Calculated properties

We ran transition-state theory on HSE06-D3(BJ)//r2SCAN+rVV10 on (1-ethyl-1,4-cyclohexadiene)(ethylbenzene)ruthenium adsorbed on a full inhibitor layer of (dimethylamino)trimethylsilane (bound by SiMe3(NMe2) + H* → SiC3H9* + C2H7N; 0.7 per nm²) on methylated amorphous SiO2 (a model of SiOCH), with 2.8 Si-CH3 and 1.4 OH per nm² (1.45 nm² cell, gas at 10 Pa) (remark: not checked against measurements; crowded by its periodic images; one patch of a glass that a learned potential made; the slab may have a lower form; with estimated vibrations) and found that its log10 θ_mol,eq (fractional, non-reactive) at 250 °C is -7.2. When MoOCl4 adsorbed on a full inhibitor layer of (dimethylamino)trimethylsilane (bound by SiMe3(NMe2) → SiC5H14N* + ½ H2; 2.0 per nm²), less one molecule per cell, on clean W(110) (lateral cell area 1.48 nm², under 10 Pa of gas) is calculated with transition-state theory on rev-vdW-DF2//r2SCAN+rVV10 (remark: not checked against measurements; with estimated vibrations), the log10 θ_mol,eq (fractional, non-reactive) at 400 °C is 0.0. When tetrakis(dimethylamido)hafnium adsorbed on a full inhibitor layer of 2,2,6,6-tetramethyl-3,5-heptanedione (enol) (bound by Hthd → C11H19O2* + ½ H2; 1.3 per nm²), less one molecule per cell, on clean Cu(111) (lateral cell area 1.48 nm², under 10 Pa of gas) is calculated with transition-state theory on optB88-vdW//r2SCAN+rVV10 (remark: not checked against measurements; with estimated vibrations), the log10 θ_mol,eq (fractional, non-reactive) at 250 °C is -2.2. When isopropanol adsorbed on bare (100) face of TiN (lateral cell area 1.16 nm², under 10 Pa of gas) is calculated with transition-state theory on rev-vdW-DF2//r2SCAN+rVV10 (remark: not checked against measurements; its electronic state is in doubt), the log10 θ_mol,eq (fractional, non-reactive) at 250 °C is -5.4. We ran transition-state theory on ωB97M-V//r2SCAN+rVV10 on Mo(CO)6 adsorbed on β-Si3N4(0001) with 6.0 Si-H and 6.0 NH per nm² (1.50 nm² cell, gas at 10 Pa) (remark: not checked against measurements) and found that its log10 θ_mol,eq (fractional, non-reactive) at 250 °C is -8.3. We ran transition-state theory on HSE06-D3(BJ)//r2SCAN+rVV10 on H2 adsorbed on amorphous TiO2 with 4.1 OH per nm², carrying the product of Ru(dmbd)(CO)3 → Ru(dmbd)(CO)2* + CO (1.46 nm² cell, gas at 10 Pa) (remark: not checked against measurements; one patch of a glass that a learned potential made) and found that its log10 θ_mol,eq (fractional, non-reactive) at 250 °C is -6.5. When (2,4-dimethylpentadienyl)(ethylcyclopentadienyl)ruthenium adsorbed on a full inhibitor layer of bis(dimethylamino)dimethylsilane (bound by SiMe2(NMe2)2 → SiC6H17N2* + ½ H2; 1.9 per nm²) on clean Ru(0001) (lateral cell area 1.57 nm², under 10 Pa of gas) is calculated with transition-state theory on rev-vdW-DF2//r2SCAN+rVV10 (remark: not checked against measurements; with estimated vibrations), the log10 θ_mol,eq (fractional, non-reactive) at 250 °C is -9.3. We ran transition-state theory on r2SCAN+rVV10 on trimethylaluminium adsorbed on a full inhibitor layer of acetic acid (bound by AcOH + OH* → C2H3O2* + H2O; 5.4 per nm²), less one molecule per cell, on a-Al2O3 with an OH site density of 7.2 sites/nm² (lateral cell area 1.11 nm², under 10 Pa of gas) (remark: not checked against measurements; one patch of a glass that a learned potential made; the reference layer relaxed to a lower form; the slab has a lower form; with estimated vibrations) and found that its log10 θ_mol,eq (fractional, non-reactive) at 250 °C is -0.8. When bis(ethylcyclopentadienyl)ruthenium adsorbed on a full inhibitor layer of bis(dimethylamino)dimethylsilane (bound by SiMe2(NMe2)2 + H* → SiC4H12N* + C2H7N; 3.1 per nm²), less one molecule per cell, on a-Ta2O5 with an OH site density of 4.7 sites/nm² (lateral cell area 1.27 nm², under 10 Pa of gas) is calculated with transition-state theory on rev-vdW-DF2//r2SCAN+rVV10 (remark: not checked against measurements; one patch of a glass that a learned potential made; the slab has a lower form; with estimated vibrations), the log10 θ_mol,eq (fractional, non-reactive) at 250 °C is -8.7. When bis(ethylcyclopentadienyl)ruthenium adsorbed on a full inhibitor layer of pyridine (bound by pyridine → C5H4N* + ½ H2; 4.6 per nm²), less one molecule per cell, on bare Mo(110) (1.54 nm² cell, gas at 10 Pa) is calculated with transition-state theory on r2SCAN+rVV10 (remark: not checked against measurements; with estimated vibrations), the log10 θ_mol,eq (fractional, non-reactive) at 250 °C is -6.9. When trichloro(cyclopentadienyl)hafnium adsorbed on bare TiSi2(001) in the C54 phase (lateral cell area 1.57 nm², under 10 Pa of gas) is calculated with transition-state theory on rev-vdW-DF2//r2SCAN+rVV10 (remark: not checked against measurements; includes a rearrangement of the surface; the slab has a lower form), the log10 θ_mol,eq (fractional, non-reactive) at 250 °C is 0.0. We ran transition-state theory on HSE06-D3(BJ)//r2SCAN+rVV10 on Mo(C6H6)2 adsorbed on amorphous WO3 with an OH density of 4.1 nm⁻², as a model of native W oxide (lateral cell area 1.46 nm², under 10 Pa of gas) (remark: not checked against measurements; a structure isn't fully relaxed; an electron probably moves on adsorption; its electronic state is in doubt; may be too low, as electrons probably enter the slab's coarsely sampled conduction band; one patch of a glass that a learned potential made; the adsorbed molecule is an ion) and found that its log10 θ_mol,eq (fractional, non-reactive) at 250 °C is -0.4. We ran transition-state theory on r2SCAN+rVV10 on (tert-butyl)phosphine adsorbed on clean Si(100)-p(2×2) with buckled dimers (lateral cell area 1.18 nm², under 10 Pa of gas) and found that its log10 θ_mol,eq (fractional, non-reactive) at 250 °C is 0.0. When tricarbonyl(trimethylenemethane)ruthenium adsorbed on a full inhibitor layer of butanal (bound by butanal + H* → C4H9O*; 3.0 per nm²), less one molecule per cell, on hydroxylated monoclinic ZrO2(-111), with 4.5 bridging OH per nm² (1.33 nm² cell, gas at 10 Pa) is calculated with transition-state theory on rev-vdW-DF2//r2SCAN+rVV10 (remark: not checked against measurements; with estimated vibrations), the log10 θ_mol,eq (fractional, non-reactive) at 250 °C is -7.0.